Simulation summary

## Ir diffusion in bulk Rh
RPBE results
remark: the same calculation in r2SCAN missed its lab check
energy of the substitutional Ir above the most stable state of Ir there: 0.00 eV
energy of the pair of substitutional Ir and a vacancy on Rh sites above the most stable state of Ir there: 1.67 eV